Relaxed structures from a DFT study of Ti substituting for Al at the coincidence interface of NiAl(110) with Ta-terminated WC-type TaN(0001)

They can include metastable forms and reference structures, such as a clean host or a free molecule. Learned potentials proposed many of the starting structures, and made any amorphous part.

A periodic cell (Al77N60Ni78Ta80Ti), relaxed in r2SCAN with the first 66 atoms held:
296
Lattice="-8.5906 8.0993 0 -5.7271 -12.149 0 -0.0582 0.4346 23.472" pbc="T T T"
Ni -6.718 -8.091 0.208
Ni -8.602 -3.862 0.227
Ni -9.191 -7.837 0.317
Ni -6.102 -4.305 0.259
Ni -3.56 -4.176 0.258
Ni -12.082 -3.805 0.308
Ni -11.728 -0.152 0.332
Ni -0.564 -0.095 0.284
Ni -8.913 0.208 0.302
Ni -9.167 4.173 0.252
Ni -5.968 4.305 0.345
Al -4.942 -9.923 0.364
Al -4.818 -6.424 0.356
Al -10.448 -5.653 0.384
Al -2.179 -2.166 0.442
Al -10.343 -2.115 0.378
Al -7.555 -1.764 0.414
Al -1.997 1.885 0.4
Al -10.459 2.085 0.374
Al -7.443 2.376 0.408
Al -7.668 6.096 0.378
Al -4.993 -2.033 0.492
Ni -3.462 -0.178 0.512
Ni -6.156 0.343 0.475
Al -4.598 2.141 0.517
Al -7.687 -6.005 0.758
N -4.347 -6.405 20.047
N -5.057 -9.253 20.054
N -7.192 -7.238 20.104
N -9.377 -5.212 20.108
N -6.496 -4.389 20.088
N -3.619 -3.574 20.053
N -11.529 -3.186 20.069
N -8.662 -2.391 20.101
N -5.774 -1.571 20.094
N -2.891 -0.736 20.09
N -10.801 -0.348 20.075
N -7.946 0.446 20.101
N -5.075 1.257 20.11
N -2.199 2.089 20.079
N -10.095 2.502 20.054
N -7.24 3.281 20.074
N -4.354 4.089 20.077
N -9.35 5.323 20.077
N -6.504 6.116 20.08
N -8.64 8.171 20.066
Ta -6.258 -10.439 21.516
Ta -8.389 -8.433 21.543
Ta -5.473 -7.631 21.539
Ta -10.57 -6.49 21.504
Ta -4.807 -4.744 21.475
Ta -12.706 -4.4 21.525
Ta -6.971 -2.798 21.55
Ta -4.045 -1.955 21.532
Ta -12.017 -1.556 21.528
Ta -1.183 -1.141 21.531
Ta -9.159 -0.771 21.541
Ta -11.3 1.288 21.519
Ta -8.502 2.066 21.524
Ta -5.632 2.887 21.543
Ta -10.563 4.123 21.522
Ta -7.689 4.861 21.549
Ta -7.681 -5.612 21.599
Ta -9.924 -3.611 21.555
Ta -6.274 0.002 21.598
Ta -3.388 0.92 21.597
Ni -3.382 -6.102 2.346
Ni -11.931 -1.971 2.337
Ni -6.307 -10.111 2.405
Al -4.822 -8.116 2.392
Ni -11.89 -5.938 2.377
Al -4.814 -4.053 2.41
Al -13.411 -3.99 2.357
Al -1.971 -4.04 2.373
Al -10.45 -3.923 2.401
Ni -8.967 -1.927 2.429
Al -1.961 -0.011 2.427
Al -10.437 0.054 2.37
Ni -9.02 2.123 2.375
Al -7.608 4.18 2.377
Ni -9.126 6.114 2.38
Al -7.708 -8.072 2.471
Ni -6.171 -6.074 2.54
Al -7.593 -3.969 2.471
Ni -3.465 -2.01 2.51
Ni -6.23 -1.933 2.54
Al -7.608 0.131 2.45
Al -4.812 0.069 2.518
Ni -3.346 2.05 2.527
Ni -6.157 2.143 2.493
Al -4.763 4.152 2.457
Ni -9.14 -5.991 2.58
Ni -11.945 -3.952 4.382
Ni -3.374 -3.968 4.42
Al -13.38 -1.963 4.385
Al -10.489 -1.96 4.406
Al -1.927 -1.972 4.445
Ni -11.912 0.046 4.38
Ni -0.5 0.045 4.414
Al -10.503 2.09 4.393
Ni -9.07 4.124 4.372
Al -7.639 6.144 4.406
Al -7.656 -10.068 4.481
Ni -9.111 -8.025 4.521
Ni -6.23 -8.039 4.455
Al -10.55 -5.998 4.52
Al -7.658 -6.018 4.522
Al -4.753 -6.031 4.464
Ni -9.07 -3.995 4.48
Ni -6.22 -4.023 4.489
Al -7.647 -1.967 4.521
Al -4.822 -1.962 4.536
Ni -3.373 0.046 4.511
Ni -9.059 0.068 4.455
Ni -6.235 0.079 4.541
Al -7.649 2.106 4.473
Al -4.791 2.09 4.53
Ni -6.212 4.106 4.454
Ni -6.202 -10.027 6.426
Al -4.753 -8.023 6.416
Ni -3.339 -5.969 6.442
Al -13.382 -3.978 6.401
Ni -11.935 -1.97 6.406
Al -10.513 0.065 6.433
Al -10.496 4.125 6.409
Al -7.649 -8.016 6.504
Ni -11.983 -6 6.515
Ni -6.202 -6.014 6.519
Al -10.531 -4.004 6.471
Al -7.665 -3.988 6.539
Al -4.814 -3.963 6.466
Ni -9.107 -1.978 6.496
Ni -3.338 -1.949 6.496
Al -7.679 0.056 6.54
Al -1.918 0.08 6.457
Ni -9.103 2.091 6.471
Ni -3.353 2.108 6.515
Al -7.639 4.099 6.457
Ni -9.058 6.139 6.451
Ni -9.104 -6.02 6.57
Ni -6.246 -1.944 6.577
Al -4.788 0.069 6.558
Ni -6.232 2.059 6.555
Al -4.816 4.109 6.55
Ni -12.033 -4.031 8.437
Ni -3.365 -3.946 8.374
Al -13.366 -1.949 8.427
Ni -11.925 0.011 8.409
Ni -0.485 0.136 8.394
Ni -9.083 4.092 8.419
Al -7.61 -9.977 8.501
Ni -6.135 -7.969 8.455
Al -4.745 -5.958 8.504
Al -10.546 -2.037 8.498
Al -1.863 -1.892 8.496
Ni -9.177 0.007 8.529
Ni -3.262 0.126 8.529
Al -10.566 2.045 8.491
Al -7.723 2.026 8.544
Al -7.687 6.087 8.536
Ni -9.048 -8.004 8.567
Al -10.582 -6.076 8.57
Al -7.628 -5.952 8.571
Ni -9.158 -4.023 8.558
Ni -6.186 -3.919 8.557
Al -7.708 -1.973 8.581
Al -4.736 -1.887 8.559
Ni -6.252 0.066 8.608
Al -4.743 2.087 8.576
Ni -6.277 4.02 8.596
Ti -2.002 -3.959 10.327
Al -4.614 -8 10.434
Al -13.577 -4.023 10.432
Ni -6.136 -9.805 10.455
Al -7.455 -7.795 10.53
Al -10.763 -4.235 10.511
Ni -12 -2.219 10.454
Al -10.614 -0.143 10.544
Al -1.835 0.288 10.534
Ni -6.041 -5.839 10.576
Al -7.695 -4.01 10.565
Al -4.816 -3.612 10.566
Ni -6.399 -1.753 10.641
Al -4.669 -0.054 10.567
Al -7.836 0.214 10.583
Ni -6.047 1.906 10.609
Ni -3.213 2.247 10.643
Al -7.705 3.721 10.591
Al -4.759 4.128 10.576
Ni -9.122 -5.978 10.697
Ni -3.543 -5.811 10.697
Ni -9.178 -2.112 10.658
Ni -2.918 -1.772 10.739
Ni -8.993 5.882 10.725
Ni -6.459 5.958 10.69
Ni -9.641 2.016 10.791
Ta -6.276 -10.52 12.828
Ta -11.981 -1.507 12.831
Ta -8.497 -8.455 12.901
Ta -5.613 -7.633 12.879
Ta -10.555 -6.404 12.895
Ta -7.672 -5.661 12.881
Ta -4.827 -4.869 12.922
Ta -12.633 -4.387 12.881
Ta -9.769 -3.562 12.891
Ta -6.969 -2.779 12.9
Ta -4.181 -1.993 12.868
Ta -1.246 -1.171 12.889
Ta -9.112 -0.72 12.901
Ta -6.278 0.063 12.898
Ta -3.423 0.851 12.885
Ta -11.247 1.273 12.893
Ta -8.327 2.097 12.889
Ta -5.568 2.91 12.908
Ta -10.531 4.102 12.911
Ta -7.668 4.973 12.949
N -5.073 -9.268 14.319
N -9.342 -5.205 14.345
N -3.648 -3.591 14.331
N -11.479 -3.163 14.329
N -2.93 -0.769 14.331
N -10.784 -0.343 14.348
N -2.217 2.069 14.33
N -10.049 2.473 14.34
N -8.636 8.153 14.329
N -7.233 -7.246 14.356
N -4.346 -6.441 14.353
N -6.499 -4.413 14.35
N -8.633 -2.359 14.355
N -5.795 -1.565 14.358
N -7.911 0.467 14.368
N -5.066 1.274 14.353
N -7.202 3.316 14.384
N -4.362 4.123 14.369
N -9.35 5.338 14.355
N -6.477 6.145 14.365
Ta -6.259 -10.474 15.748
Ta -11.984 -1.561 15.75
Ta -8.409 -8.452 15.775
Ta -5.546 -7.647 15.761
Ta -10.549 -6.414 15.782
Ta -7.691 -5.614 15.778
Ta -4.828 -4.808 15.771
Ta -12.696 -4.386 15.761
Ta -9.832 -3.581 15.771
Ta -6.973 -2.78 15.78
Ta -4.113 -1.97 15.766
Ta -1.249 -1.153 15.766
Ta -9.117 -0.749 15.778
Ta -6.256 0.058 15.784
Ta -3.397 0.864 15.771
Ta -11.267 1.271 15.767
Ta -8.401 2.087 15.78
Ta -5.541 2.895 15.786
Ta -10.552 4.108 15.762
Ta -7.687 4.925 15.79
N -5.065 -9.259 17.197
N -7.215 -7.233 17.218
N -4.351 -6.427 17.202
N -9.355 -5.207 17.223
N -6.503 -4.402 17.219
N -3.631 -3.583 17.204
N -11.506 -3.18 17.206
N -8.643 -2.374 17.222
N -5.78 -1.564 17.222
N -2.917 -0.749 17.213
N -10.792 -0.35 17.208
N -7.926 0.458 17.225
N -5.063 1.267 17.228
N -2.202 2.079 17.211
N -10.076 2.489 17.206
N -7.211 3.294 17.226
N -4.35 4.102 17.223
N -9.362 5.326 17.212
N -6.495 6.136 17.217
N -8.642 8.161 17.201
Ta -6.258 -10.466 18.642
Ta -5.544 -7.631 18.647
Ta -4.829 -4.797 18.639
Ta -12.702 -4.397 18.648
Ta -11.987 -1.561 18.644
Ta -11.272 1.276 18.644
Ta -10.553 4.116 18.642
Ta -8.406 -8.448 18.662
Ta -10.555 -6.427 18.659
Ta -7.692 -5.614 18.681
Ta -9.841 -3.592 18.664
Ta -6.979 -2.778 18.668
Ta -4.108 -1.957 18.658
Ta -1.245 -1.149 18.654
Ta -9.125 -0.759 18.664
Ta -6.259 0.051 18.679
Ta -3.395 0.869 18.673
Ta -8.411 2.076 18.659
Ta -5.546 2.881 18.67
Ta -7.693 4.917 18.66

A periodic cell (Al77N60Ni78Ta80Ti), relaxed in r2SCAN with the first 66 atoms held:
296
Lattice="-8.5906 8.0993 0 -5.7271 -12.149 0 -0.0582 0.4346 23.472" pbc="T T T"
Ni -6.718 -8.091 0.208
Ni -8.602 -3.862 0.227
Ni -9.191 -7.837 0.317
Ni -6.102 -4.305 0.259
Ni -3.56 -4.176 0.258
Ni -12.082 -3.805 0.308
Ni -11.728 -0.152 0.332
Ni -0.564 -0.095 0.284
Ni -8.913 0.208 0.302
Ni -9.167 4.173 0.252
Ni -5.968 4.305 0.345
Al -4.942 -9.923 0.364
Al -4.818 -6.424 0.356
Al -10.448 -5.653 0.384
Al -2.179 -2.166 0.442
Al -10.343 -2.115 0.378
Al -7.555 -1.764 0.414
Al -1.997 1.885 0.4
Al -10.459 2.085 0.374
Al -7.443 2.376 0.408
Al -7.668 6.096 0.378
Al -4.993 -2.033 0.492
Ni -3.462 -0.178 0.512
Ni -6.156 0.343 0.475
Al -4.598 2.141 0.517
Al -7.687 -6.005 0.758
N -4.347 -6.405 20.047
N -5.057 -9.253 20.054
N -7.192 -7.238 20.104
N -9.377 -5.212 20.108
N -6.496 -4.389 20.088
N -3.619 -3.574 20.053
N -11.529 -3.186 20.069
N -8.662 -2.391 20.101
N -5.774 -1.571 20.094
N -2.891 -0.736 20.09
N -10.801 -0.348 20.075
N -7.946 0.446 20.101
N -5.075 1.257 20.11
N -2.199 2.089 20.079
N -10.095 2.502 20.054
N -7.24 3.281 20.074
N -4.354 4.089 20.077
N -9.35 5.323 20.077
N -6.504 6.116 20.08
N -8.64 8.171 20.066
Ta -6.258 -10.439 21.516
Ta -8.389 -8.433 21.543
Ta -5.473 -7.631 21.539
Ta -10.57 -6.49 21.504
Ta -4.807 -4.744 21.475
Ta -12.706 -4.4 21.525
Ta -6.971 -2.798 21.55
Ta -4.045 -1.955 21.532
Ta -12.017 -1.556 21.528
Ta -1.183 -1.141 21.531
Ta -9.159 -0.771 21.541
Ta -11.3 1.288 21.519
Ta -8.502 2.066 21.524
Ta -5.632 2.887 21.543
Ta -10.563 4.123 21.522
Ta -7.689 4.861 21.549
Ta -7.681 -5.612 21.599
Ta -9.924 -3.611 21.555
Ta -6.274 0.002 21.598
Ta -3.388 0.92 21.597
Ni -3.379 -6.102 2.347
Ni -11.928 -1.972 2.343
Ni -6.302 -10.111 2.409
Al -4.816 -8.115 2.394
Ni -11.882 -5.937 2.375
Al -4.808 -4.051 2.412
Al -13.407 -3.99 2.356
Al -1.968 -4.04 2.371
Al -10.441 -3.922 2.4
Ni -8.961 -1.928 2.427
Al -1.956 -0.01 2.426
Al -10.433 0.054 2.372
Ni -9.015 2.123 2.377
Al -7.601 4.182 2.375
Ni -9.123 6.115 2.377
Al -7.698 -8.069 2.472
Ni -6.167 -6.069 2.541
Al -7.585 -3.966 2.471
Ni -3.459 -2.008 2.511
Ni -6.224 -1.932 2.542
Al -7.603 0.131 2.452
Al -4.805 0.07 2.516
Ni -6.149 2.144 2.493
Ni -3.337 2.053 2.524
Al -4.753 4.155 2.452
Ni -9.128 -5.987 2.584
Ni -11.937 -3.952 4.378
Ni -3.363 -3.964 4.423
Al -13.373 -1.958 4.391
Al -10.48 -1.957 4.412
Al -1.916 -1.971 4.443
Ni -11.906 0.049 4.387
Ni -0.492 0.05 4.41
Ni -9.052 0.073 4.449
Al -10.495 2.093 4.392
Ni -9.064 4.128 4.364
Ni -6.189 4.114 4.441
Al -7.629 6.146 4.404
Al -7.647 -10.064 4.483
Ni -9.098 -8.021 4.518
Ni -6.222 -8.033 4.457
Al -10.536 -5.991 4.52
Al -7.647 -6.013 4.526
Al -4.748 -6.026 4.465
Ni -9.058 -3.991 4.479
Ni -6.212 -4.018 4.494
Al -7.639 -1.96 4.526
Al -4.813 -1.961 4.536
Ni -3.364 0.046 4.509
Ni -6.215 0.084 4.534
Al -7.634 2.111 4.475
Al -4.773 2.095 4.53
Ni -6.194 -10.018 6.434
Al -4.748 -8.013 6.43
Ni -3.332 -5.966 6.432
Al -13.376 -3.968 6.398
Ni -11.933 -1.958 6.415
Al -10.501 0.073 6.436
Al -10.478 4.127 6.419
Al -7.607 4.118 6.435
Ni -9.046 6.152 6.439
Al -7.637 -8.01 6.513
Ni -11.956 -5.973 6.506
Ni -6.198 -6.007 6.523
Al -10.515 -3.99 6.472
Al -7.647 -3.978 6.546
Al -4.801 -3.965 6.473
Ni -9.101 -1.98 6.503
Ni -3.325 -1.955 6.496
Al -7.66 0.045 6.534
Al -1.904 0.086 6.455
Ni -9.07 2.101 6.48
Ni -3.331 2.112 6.519
Ni -9.083 -6.007 6.575
Ni -6.222 -1.95 6.579
Al -4.769 0.072 6.562
Ni -6.215 2.06 6.572
Al -4.795 4.117 6.556
Ni -12.031 -3.998 8.424
Ni -3.376 -3.928 8.388
Al -13.373 -1.928 8.436
Ni -11.915 0.037 8.434
Ni -0.477 0.118 8.403
Ni -9.005 4.108 8.381
Al -7.591 -9.974 8.523
Ni -6.131 -7.95 8.476
Al -4.731 -5.949 8.499
Al -10.538 -2.024 8.503
Al -1.839 -1.909 8.485
Ni -9.163 0.022 8.528
Ni -3.228 0.104 8.533
Al -10.553 2.08 8.467
Al -7.655 6.11 8.527
Ni -9.02 -7.986 8.583
Al -10.562 -6.048 8.568
Al -7.611 -5.936 8.583
Ni -9.133 -4.007 8.564
Ni -6.164 -3.914 8.59
Al -7.691 -1.966 8.588
Al -4.716 -1.893 8.558
Ni -6.212 0.056 8.621
Ti -7.681 2.029 8.57
Al -4.709 2.085 8.593
Ni -6.25 4.049 8.594
Al -10.479 4.143 10.191
Al -13.569 -4 10.436
Ni -12.011 -2.178 10.437
Ni -6.11 -9.75 10.495
Al -4.576 -7.932 10.468
Al -10.771 -4.181 10.497
Al -1.827 0.272 10.542
Al -7.445 -7.735 10.557
Ni -5.95 -5.81 10.605
Ni -3.423 -5.764 10.608
Al -7.675 -4.03 10.579
Al -4.682 -3.626 10.567
Ni -6.351 -1.802 10.64
Al -10.582 -0.118 10.552
Al -4.629 -0.089 10.579
Al -7.825 0.158 10.61
Ni -6.025 1.865 10.624
Al -7.67 3.758 10.622
Al -4.739 4.113 10.58
Ni -9.198 -5.951 10.705
Ni -9.169 -2.12 10.668
Ni -2.885 -1.836 10.715
Ni -9.54 2.033 10.712
Ni -3.164 2.257 10.672
Ni -8.958 5.905 10.704
Ni -6.421 5.976 10.701
Ta -6.289 -10.524 12.834
Ta -11.991 -1.508 12.827
Ta -10.564 4.11 12.822
Ta -8.498 -8.457 12.911
Ta -5.638 -7.646 12.892
Ta -10.558 -6.406 12.901
Ta -7.686 -5.669 12.884
Ta -4.852 -4.87 12.921
Ta -12.639 -4.39 12.886
Ta -9.776 -3.568 12.896
Ta -6.982 -2.776 12.902
Ta -4.191 -1.994 12.873
Ta -1.251 -1.181 12.886
Ta -9.123 -0.722 12.918
Ta -6.276 0.063 12.904
Ta -3.431 0.855 12.89
Ta -11.258 1.282 12.873
Ta -8.333 2.088 12.876
Ta -5.574 2.913 12.916
Ta -7.674 4.977 12.963
N -5.08 -9.272 14.321
N -4.358 -6.44 14.35
N -3.654 -3.592 14.32
N -11.485 -3.164 14.333
N -2.936 -0.768 14.332
N -10.794 -0.342 14.343
N -2.224 2.069 14.337
N -10.058 2.481 14.315
N -9.364 5.33 14.342
N -8.643 8.149 14.332
N -7.241 -7.247 14.365
N -9.349 -5.206 14.352
N -6.507 -4.413 14.353
N -8.641 -2.361 14.362
N -5.801 -1.568 14.361
N -7.918 0.465 14.37
N -5.072 1.274 14.359
N -7.212 3.315 14.381
N -4.368 4.12 14.378
N -6.481 6.147 14.372
Ta -11.989 -1.561 15.749
Ta -10.558 4.106 15.741
Ta -6.263 -10.477 15.751
Ta -8.415 -8.453 15.78
Ta -5.55 -7.647 15.763
Ta -10.555 -6.415 15.787
Ta -7.697 -5.614 15.781
Ta -4.832 -4.807 15.768
Ta -12.702 -4.387 15.764
Ta -9.838 -3.581 15.774
Ta -6.979 -2.78 15.783
Ta -4.117 -1.971 15.765
Ta -1.256 -1.156 15.762
Ta -9.124 -0.748 15.781
Ta -6.263 0.058 15.786
Ta -3.402 0.862 15.774
Ta -11.272 1.273 15.757
Ta -8.409 2.088 15.774
Ta -5.548 2.894 15.79
Ta -7.695 4.923 15.79
N -5.068 -9.26 17.198
N -7.218 -7.233 17.221
N -4.353 -6.427 17.201
N -9.359 -5.207 17.226
N -6.506 -4.402 17.221
N -3.633 -3.584 17.199
N -11.51 -3.18 17.208
N -8.647 -2.374 17.225
N -5.784 -1.564 17.223
N -2.921 -0.751 17.214
N -10.797 -0.348 17.207
N -7.931 0.46 17.225
N -5.067 1.266 17.23
N -2.205 2.077 17.213
N -10.081 2.491 17.198
N -7.217 3.293 17.225
N -4.354 4.101 17.226
N -9.368 5.323 17.207
N -6.499 6.136 17.219
N -8.646 8.159 17.202
Ta -6.26 -10.467 18.643
Ta -5.545 -7.631 18.648
Ta -4.83 -4.796 18.637
Ta -12.705 -4.398 18.649
Ta -11.989 -1.56 18.644
Ta -11.274 1.276 18.64
Ta -10.555 4.115 18.637
Ta -8.408 -8.448 18.664
Ta -10.557 -6.427 18.66
Ta -7.694 -5.614 18.683
Ta -9.843 -3.591 18.666
Ta -6.981 -2.778 18.669
Ta -4.11 -1.958 18.657
Ta -1.247 -1.15 18.653
Ta -9.128 -0.758 18.664
Ta -6.261 0.051 18.68
Ta -3.397 0.868 18.674
Ta -8.414 2.076 18.656
Ta -5.548 2.88 18.671
Ta -7.696 4.916 18.659

A periodic cell (Al77N60Ni78Ta80Ti), relaxed in r2SCAN with the first 66 atoms held:
296
Lattice="-8.5906 8.0993 0 -5.7271 -12.149 0 -0.0582 0.4346 23.472" pbc="T T T"
Ni -6.718 -8.091 0.208
Ni -8.602 -3.862 0.227
Ni -9.191 -7.837 0.317
Ni -6.102 -4.305 0.259
Ni -3.56 -4.176 0.258
Ni -12.082 -3.805 0.308
Ni -11.728 -0.152 0.332
Ni -0.564 -0.095 0.284
Ni -8.913 0.208 0.302
Ni -9.167 4.173 0.252
Ni -5.968 4.305 0.345
Al -4.942 -9.923 0.364
Al -4.818 -6.424 0.356
Al -10.448 -5.653 0.384
Al -2.179 -2.166 0.442
Al -10.343 -2.115 0.378
Al -7.555 -1.764 0.414
Al -1.997 1.885 0.4
Al -10.459 2.085 0.374
Al -7.443 2.376 0.408
Al -7.668 6.096 0.378
Al -4.993 -2.033 0.492
Ni -3.462 -0.178 0.512
Ni -6.156 0.343 0.475
Al -4.598 2.141 0.517
Al -7.687 -6.005 0.758
N -4.347 -6.405 20.047
N -5.057 -9.253 20.054
N -7.192 -7.238 20.104
N -9.377 -5.212 20.108
N -6.496 -4.389 20.088
N -3.619 -3.574 20.053
N -11.529 -3.186 20.069
N -8.662 -2.391 20.101
N -5.774 -1.571 20.094
N -2.891 -0.736 20.09
N -10.801 -0.348 20.075
N -7.946 0.446 20.101
N -5.075 1.257 20.11
N -2.199 2.089 20.079
N -10.095 2.502 20.054
N -7.24 3.281 20.074
N -4.354 4.089 20.077
N -9.35 5.323 20.077
N -6.504 6.116 20.08
N -8.64 8.171 20.066
Ta -6.258 -10.439 21.516
Ta -8.389 -8.433 21.543
Ta -5.473 -7.631 21.539
Ta -10.57 -6.49 21.504
Ta -4.807 -4.744 21.475
Ta -12.706 -4.4 21.525
Ta -6.971 -2.798 21.55
Ta -4.045 -1.955 21.532
Ta -12.017 -1.556 21.528
Ta -1.183 -1.141 21.531
Ta -9.159 -0.771 21.541
Ta -11.3 1.288 21.519
Ta -8.502 2.066 21.524
Ta -5.632 2.887 21.543
Ta -10.563 4.123 21.522
Ta -7.689 4.861 21.549
Ta -7.681 -5.612 21.599
Ta -9.924 -3.611 21.555
Ta -6.274 0.002 21.598
Ta -3.388 0.92 21.597
Ni -3.38 -6.103 2.347
Ni -11.928 -1.97 2.343
Ni -6.304 -10.11 2.411
Al -4.819 -8.117 2.394
Ni -11.886 -5.942 2.379
Al -4.813 -4.053 2.411
Al -13.408 -3.991 2.357
Al -1.969 -4.04 2.371
Al -10.448 -3.924 2.401
Ni -8.966 -1.929 2.428
Al -1.957 -0.011 2.427
Al -10.434 0.054 2.371
Al -7.608 0.132 2.449
Ni -9.02 2.124 2.375
Al -7.606 4.179 2.377
Ni -9.123 6.113 2.379
Al -7.704 -8.072 2.471
Ni -6.168 -6.075 2.535
Al -7.591 -3.97 2.468
Ni -3.464 -2.009 2.512
Ni -6.23 -1.933 2.542
Al -4.81 0.07 2.518
Ni -6.155 2.144 2.492
Ni -3.341 2.051 2.524
Al -4.76 4.149 2.455
Ni -9.138 -5.993 2.581
Ni -11.94 -3.958 4.38
Ni -3.368 -3.973 4.416
Al -13.376 -1.966 4.391
Al -10.486 -1.963 4.411
Al -1.922 -1.976 4.442
Ni -11.91 0.042 4.382
Ni -0.493 0.042 4.416
Al -10.501 2.089 4.392
Ni -9.069 4.122 4.373
Al -7.632 6.141 4.404
Al -7.652 -10.071 4.485
Ni -9.106 -8.026 4.517
Ni -6.226 -8.041 4.453
Al -10.543 -5.999 4.52
Al -7.656 -6.022 4.521
Al -4.753 -6.032 4.465
Ni -9.065 -3.997 4.479
Ni -6.224 -4.029 4.483
Al -7.649 -1.968 4.521
Al -4.823 -1.964 4.541
Ni -3.367 0.043 4.504
Ni -9.055 0.071 4.457
Ni -6.238 0.082 4.533
Al -7.643 2.107 4.47
Al -4.784 2.086 4.535
Ni -6.201 4.105 4.451
Ni -6.191 -10.035 6.437
Al -4.749 -8.029 6.42
Ni -3.328 -5.985 6.434
Al -13.374 -3.984 6.408
Ni -11.932 -1.974 6.414
Al -10.509 0.058 6.435
Al -10.495 4.125 6.42
Al -7.624 4.103 6.449
Ni -9.041 6.133 6.439
Al -7.645 -8.024 6.508
Ni -11.966 -6 6.513
Ni -6.211 -6.031 6.513
Al -10.523 -4.004 6.475
Al -7.661 -3.992 6.549
Al -4.818 -3.979 6.458
Ni -9.108 -1.98 6.502
Ni -3.345 -1.956 6.506
Al -7.675 0.055 6.546
Al -4.785 0.081 6.55
Al -1.909 0.072 6.457
Ni -9.095 2.094 6.467
Ni -3.336 2.111 6.521
Ni -9.103 -6.026 6.572
Ni -6.243 -1.944 6.596
Ni -6.234 2.066 6.554
Al -4.807 4.102 6.551
Ni -12.022 -4.036 8.442
Ni -3.397 -3.958 8.369
Al -13.349 -1.953 8.441
Ni -11.918 0.039 8.427
Ni -0.476 0.117 8.406
Ni -9.029 4.076 8.4
Al -7.595 -9.986 8.517
Ni -6.124 -7.985 8.459
Al -4.753 -5.971 8.493
Al -10.544 -2.035 8.511
Al -1.84 -1.924 8.481
Ni -9.188 0.022 8.532
Ni -3.245 0.101 8.528
Al -7.716 2.024 8.549
Al -10.556 2.065 8.479
Al -7.673 6.083 8.533
Ni -9.045 -8.015 8.573
Al -10.577 -6.085 8.573
Al -7.629 -5.969 8.575
Ni -9.163 -4.033 8.569
Ni -6.179 -3.941 8.576
Al -7.716 -1.976 8.596
Ti -4.749 -1.9 8.57
Ni -6.256 0.061 8.622
Al -4.731 2.072 8.58
Ni -6.266 4.012 8.606
Al -10.559 4.138 10.193
Al -13.584 -4.05 10.443
Ni -6.107 -9.81 10.466
Al -4.6 -7.979 10.454
Al -7.437 -7.806 10.54
Al -10.764 -4.264 10.521
Ni -11.993 -2.248 10.477
Al -10.607 -0.132 10.55
Al -1.845 0.256 10.544
Ni -6.02 -5.839 10.592
Ni -3.494 -5.796 10.631
Al -7.692 -4.013 10.572
Al -4.754 -3.648 10.598
Al -4.642 -0.038 10.596
Al -7.846 0.224 10.589
Ni -6.049 1.911 10.608
Al -7.729 3.721 10.595
Al -4.75 4.121 10.581
Ni -9.104 -5.993 10.693
Ni -9.19 -2.115 10.677
Ni -2.947 -1.834 10.686
Ni -6.392 -1.742 10.653
Ni -3.193 2.245 10.661
Ni -9.01 5.861 10.696
Ni -6.479 5.936 10.705
Ni -9.625 2.044 10.766
Ta -6.283 -10.523 12.83
Ta -11.986 -1.503 12.833
Ta -10.547 4.107 12.826
Ta -8.498 -8.453 12.909
Ta -5.623 -7.643 12.89
Ta -10.554 -6.404 12.896
Ta -7.678 -5.665 12.884
Ta -4.842 -4.877 12.935
Ta -12.635 -4.388 12.889
Ta -9.774 -3.561 12.894
Ta -6.974 -2.783 12.912
Ta -4.19 -1.993 12.862
Ta -1.242 -1.182 12.882
Ta -9.112 -0.721 12.907
Ta -6.28 0.063 12.903
Ta -3.419 0.857 12.9
Ta -11.25 1.282 12.881
Ta -8.327 2.088 12.887
Ta -5.567 2.908 12.905
Ta -7.668 4.973 12.95
N -5.076 -9.272 14.323
N -9.345 -5.204 14.349
N -3.649 -3.593 14.319
N -11.48 -3.163 14.332
N -2.932 -0.77 14.33
N -10.785 -0.342 14.346
N -2.218 2.071 14.338
N -10.053 2.48 14.321
N -9.357 5.329 14.34
N -8.638 8.15 14.33
N -7.236 -7.247 14.363
N -4.35 -6.444 14.358
N -6.503 -4.412 14.357
N -8.636 -2.36 14.363
N -5.796 -1.567 14.361
N -7.914 0.464 14.374
N -5.068 1.273 14.357
N -7.206 3.315 14.38
N -4.364 4.123 14.373
N -6.478 6.145 14.367
Ta -10.554 4.107 15.742
Ta -6.26 -10.477 15.75
Ta -8.411 -8.453 15.779
Ta -5.547 -7.648 15.764
Ta -10.552 -6.414 15.784
Ta -7.694 -5.615 15.781
Ta -4.828 -4.808 15.772
Ta -12.698 -4.387 15.763
Ta -9.834 -3.581 15.774
Ta -6.975 -2.78 15.785
Ta -4.113 -1.971 15.763
Ta -11.985 -1.561 15.751
Ta -1.252 -1.157 15.761
Ta -9.12 -0.748 15.78
Ta -6.258 0.058 15.786
Ta -3.398 0.862 15.775
Ta -11.268 1.272 15.761
Ta -8.405 2.088 15.776
Ta -5.544 2.895 15.786
Ta -7.691 4.923 15.787
N -5.066 -9.26 17.199
N -7.216 -7.233 17.221
N -4.351 -6.428 17.203
N -9.357 -5.207 17.225
N -6.504 -4.402 17.222
N -3.63 -3.584 17.2
N -11.507 -3.18 17.208
N -8.645 -2.374 17.225
N -5.78 -1.564 17.224
N -2.918 -0.751 17.213
N -10.793 -0.349 17.208
N -7.928 0.459 17.225
N -5.065 1.267 17.229
N -2.203 2.078 17.213
N -10.078 2.491 17.2
N -7.214 3.294 17.225
N -4.352 4.101 17.224
N -9.365 5.324 17.206
N -6.497 6.135 17.218
N -8.644 8.159 17.201
Ta -6.259 -10.467 18.643
Ta -5.544 -7.631 18.648
Ta -4.829 -4.797 18.638
Ta -12.703 -4.398 18.648
Ta -11.988 -1.561 18.645
Ta -11.273 1.276 18.642
Ta -10.554 4.115 18.637
Ta -8.407 -8.448 18.663
Ta -10.556 -6.427 18.659
Ta -7.692 -5.614 18.683
Ta -9.842 -3.592 18.666
Ta -6.98 -2.778 18.67
Ta -4.108 -1.958 18.656
Ta -1.245 -1.15 18.652
Ta -9.126 -0.758 18.664
Ta -6.26 0.051 18.68
Ta -3.395 0.868 18.673
Ta -8.412 2.076 18.657
Ta -5.547 2.88 18.67
Ta -7.694 4.916 18.659
